Calculated properties

r2SCAN predicts that the (10-11) RhPd surface (space group P-3m1, No. 164) (9.1 Å film) has a specific surface energy of 2.08 J/m^2.
rev-vdW-DF2 gives Li substituting for Mg (14-fold site) in BaMg6Sn2 (space group P4/mmm) (1 in 24) (remark: doubtful: it includes the strain energy of another functional's geometry) a substitution energy of -0.32 eV.
SG4 gives Ba2CuAgF12 (space group C2/m, No. 12) a density of states within about 0.4 eV of the Fermi energy of 0.514 states/eV per atom.
PBEsol predicts that the (11-20) surface of MgCdHg2Te4 (space group R3m) (6.9 Å film) has a specific surface energy of 0.26 J/m^2.
LDA predicts that Sb substituting for V (12-fold site) in V3B2 (space group P4/mbm) (1 in 18) (remark: doubtful: it includes the strain energy of another functional's geometry) has a substitution energy of 2.85 eV.
r2SCAN predicts that a neutral H interstitial in CuSbSnS4 (space group Imma) (28-atom cell, from the pure elements) has a defect formation enthalpy ΔH_f of 0.48 eV.
r2SCAN predicts that a neutral Y vacancy in Y2Pt2Bi (space group P4/mbm) (30-atom cell) has a density of states within about 0.4 eV of the Fermi energy of 0.423 states/eV per atom.
HISS predicts that the (001) FeCoNi surface (space group Pnma, No. 62) (7.4 Å film) has a density of states within about 0.2 eV of the Fermi energy of 0.129 states/eV per atom, a spin polarization P close to the Fermi level of 53.04 % and a maximum local spin moment of 3.370 Bohr magnetons.
HSE06 gives the (110) AgGaOS surface (space group P2_1/c, No. 14) (9.2 Å film) an electron affinity χ of 3.84 eV.
r2SCAN+rVV10 gives a substitutional In impurity at the Ga site (site 4 of 4) in Ga4SeS3 (space group C2/m, No. 12) (1 in 24) a calculated maximum gap around the Fermi energy of 1.796 eV and a calculated energy of the lowest unoccupied state relative to the highest occupied state of 1.796 eV.
SCAN+rVV10 gives a substitutional Mg impurity at the Ag site in stannite Ag2CdGeSe4 (1 in 8) (remark: doubtful: it includes the strain energy of another functional's geometry) a substitution energy of -1.78 eV.
PBEsol predicts that Mg2Zn4SeS4Te (space group Cm, No. 8) has a directionally averaged hole effective mass (harmonic mean) of 0.365 m0 and a ΔH_mix relative to Mg2Zn4Se5Te (Cm) and Mg2Zn4S5Te (Cm) of -8.907 meV per atom.
PBEsol predicts that the (100) surface of Hf2PdCu2 (space group P4/mbm) (3.4 Å film) (remark: doubtful) has a density of states within about 0.2 eV of the Fermi energy of 0.989 states/eV per atom.
HSEsol predicts that the (110) Mg3La4Y surface (space group P4/mmm, No. 123) (8.2 Å film) has a workfunction of 3.07 eV.
HSE06 gives a substitutional Sb impurity at the Sn site (site 1 of 4) in Pb4Sn4S7Se (space group Pm, No. 6) (1 in 8) (remark: doubtful: this method may have relaxed the cell to another structure than the given one) a calculated maximum gap around the Fermi energy of 0.965 eV.
PBE0 predicts that SrCaScAgTe4 (space group P2/m, No. 10) has a calculated electronic band gap of 1.75 eV.
HSE12s+SOC predicts that the (001) LaRhSi2 surface (space group Cmcm, No. 63) (4.2 Å film) has a density of states within about 0.2 eV of the Fermi energy of 0.678 states/eV per atom.
LDA gives Ta5NbMo6 (space group Immm, No. 71) (remark: doubtful: it includes the strain energy of another functional's geometry) an enthalpy of formation of -0.17 eV/atom.
PBEsol predicts that the (001) Nb2WMo8 surface (space group C2/m, No. 12) (6.8 Å film) has a workfunction of 3.81 eV.
r2SCAN gives the (110) Zr8C3N2 surface (space group C2/m, No. 12) (11.1 Å film) a density of states within about 0.2 eV of the Fermi energy of 0.630 states/eV per atom.
HSE12s predicts that the (110) Ir4Pt5 surface (space group I4/mmm, No. 139) (11.7 Å film) has a density of states within about 0.2 eV of the Fermi energy of 1.071 states/eV per atom.
r2SCAN+SOC gives a neutral C vacancy defect (site 3 of 3) in Hf5TiC6 (space group P-3m1, No. 164) (36-atom cell, from the pure elements) (remark: doubtful: it includes the strain energy of another functional's geometry) a defect formation enthalpy ΔH_f of 1.33 eV.
SOGGA11 predicts that a substitutional C impurity at the S site in Zr2PS2 (space group R-3m, No. 166) (1 in 14) (remark: doubtful: it includes the strain energy of another functional's geometry) has a substitution energy of 3.02 eV.
r2SCAN+SOC predicts that Nb substituting for Pd in L12 PdCu3 (space group Pm-3m) (1 in 8) has a density of states within about 0.4 eV of the Fermi energy of 0.418 states/eV per atom.